DFT results

[r2SCAN] vanadium gold aluminum carbide (V4AuAlC2) in P-6m2: formation energy = -0.52 eV per atom